Computed values

r²SCAN+rVV10 run on cubic La6Ga2ON (space group #225) finished: unscreened intraband plasma energy = 3.34 eV, lowest plasmon frequency = 9.32 eV, −ε1/ε2 at 633 nm = 0.46, solar energy absorption of an opaque layer = 42 %, luminous transmittance T_lum for a 10 nm thin film = 28 %, avg. Im ε_inter for λ from 800 to 2500 nm = 27
r2SCAN meta-GGA run on tetragonal NbPt9In2 (space group #123) finished: unscreened intraband plasma energy = 2.85 eV, lowest plasmon frequency = 23.22 eV, solar energy absorption of an opaque layer = 39 %, luminous transmittance T_lum for a 10 nm thin film = 10 %, hyperbolic bandwidth = 0.00 eV, avg. Im ε_inter for λ from 800 to 2500 nm = 38
r2SCAN meta-GGA run on Sc4Ni2PdAu (space group R-3m) finished: unscreened intraband plasma energy = 5.38 eV, lowest plasmon frequency = 12.33 eV, −ε1/ε2 at 633 nm = 0.20, solar energy absorption of an opaque layer = 40 %, luminous transmittance T_lum for a 10 nm thin film = 47 %, hyperbolic bandwidth = 0.00 eV
r2SCAN meta-GGA run on cubic Li2AgSn (space group #225) finished: unscreened intraband plasma energy = 7.17 eV, lowest plasmon frequency = 12.21 eV, −ε1/ε2 at 633 nm = 0.16, solar energy absorption of an opaque layer = 30 %, luminous transmittance T_lum for a 10 nm thin film = 25 %, avg. Im ε_inter for λ from 800 to 2500 nm = 15
r2SCAN meta-GGA run on MgPd6As2 (space group C2/m) finished: unscreened intraband plasma energy = 4.29 eV, minimum unscreened plasma energy over polarizations = 3.41 eV, −ε1/ε2 at 633 nm = 0.31, solar energy absorption of an opaque layer = 39 %, luminous transmittance T_lum for a 10 nm thin film = 34 %, hyperbolic bandwidth = 0.00 eV
r2SCAN meta-GGA run on tetragonal CaNiAuSi2 (space group #119) finished: unscreened intraband plasma energy = 5.12 eV, minimum unscreened plasma energy over polarizations = 5.02 eV, lowest plasmon frequency = 15.59 eV, −ε1/ε2 at 633 nm = 0.16, solar energy absorption of an opaque layer = 42 %, luminous transmittance T_lum for a 10 nm thin film = 42 %
r2SCAN meta-GGA run on hexagonal Ba3Zn3Bi (space group #176) finished: unscreened intraband plasma energy = 2.21 eV, minimum unscreened plasma energy over polarizations = 0.64 eV, lowest plasmon frequency = 9.43 eV, solar energy absorption of an opaque layer = 50 %, luminous transmittance T_lum for a 10 nm thin film = 34 %, hyperbolic bandwidth = 0.41 eV
r2SCAN meta-GGA run on Pd2AgAs (space group Cmcm) finished: unscreened intraband plasma energy = 4.35 eV, minimum unscreened plasma energy over polarizations = 3.83 eV, −ε1/ε2 at 633 nm = 0.22, solar energy absorption of an opaque layer = 40 %, luminous transmittance T_lum for a 10 nm thin film = 30 %, hyperbolic bandwidth = 0.00 eV
r2SCAN meta-GGA run on monoclinic Ca3Pd2Ge4 (space group #12) finished: unscreened intraband plasma energy = 3.32 eV, minimum unscreened plasma energy over polarizations = 2.37 eV, lowest plasmon frequency = 13.84 eV, solar energy absorption of an opaque layer = 47 %, luminous transmittance T_lum for a 10 nm thin film = 34 %, hyperbolic bandwidth = 0.00 eV
r2SCAN meta-GGA run on cubic BaPbO3 finished: unscreened intraband plasma energy = 1.38 eV, lowest plasmon frequency = 0.51 eV, onset of interband transitions = 0.65 eV, transparency bandwidth above the plasmon resonance = 0.14 eV, solar energy absorption of an opaque layer = 84 %, luminous transmittance T_lum for a 10 nm thin film = 80 %
r2SCAN meta-GGA run on orthorhombic La3Ni4Zn4 (space group #71) finished: unscreened intraband plasma energy = 3.62 eV, minimum unscreened plasma energy over polarizations = 2.61 eV, lowest plasmon frequency = 12.50 eV, −ε1/ε2 at 633 nm = 0.32, solar energy absorption of an opaque layer = 35 %, luminous transmittance T_lum for a 10 nm thin film = 22 %
r2SCAN meta-GGA run on tetragonal YMg2Pt9 (space group #123) finished: unscreened intraband plasma energy = 4.87 eV, minimum unscreened plasma energy over polarizations = 3.79 eV, solar energy absorption of an opaque layer = 35 %, luminous transmittance T_lum for a 10 nm thin film = 15 %, hyperbolic bandwidth = 0.00 eV, avg. Im ε_inter for λ from 800 to 2500 nm = 37
r2SCAN meta-GGA run on tetragonal WMo2Cr (space group #99) finished: unscreened intraband plasma energy = 6.10 eV, minimum unscreened plasma energy over polarizations = 5.91 eV, lowest plasmon frequency = 11.49 eV, solar energy absorption of an opaque layer = 35 %, luminous transmittance T_lum for a 10 nm thin film = 13 %, hyperbolic bandwidth = 0.00 eV
r2SCAN meta-GGA run on orthorhombic LaCu5Al7 (space group #44) finished: unscreened intraband plasma energy = 4.74 eV, minimum unscreened plasma energy over polarizations = 4.28 eV, lowest plasmon frequency = 15.03 eV, −ε1/ε2 at 633 nm = 0.06, solar energy absorption of an opaque layer = 36 %, luminous transmittance T_lum for a 10 nm thin film = 14 %
r2SCAN meta-GGA run on rhombohedral CrMnNi4Sn2 (space group #166) finished: unscreened intraband plasma energy = 4.79 eV, minimum unscreened plasma energy over polarizations = 4.20 eV, lowest plasmon frequency = 14.57 eV, −ε1/ε2 at 633 nm = 0.03, solar energy absorption of an opaque layer = 44 %, luminous transmittance T_lum for a 10 nm thin film = 34 %
r2SCAN meta-GGA run on hexagonal CaHg2 (space group #191) finished: unscreened intraband plasma energy = 5.24 eV, minimum unscreened plasma energy over polarizations = 4.79 eV, lowest plasmon frequency = 2.24 eV, transparency bandwidth above the plasmon resonance = 0.00 eV, −ε1/ε2 at 633 nm = 0.81, solar energy absorption of an opaque layer = 33 %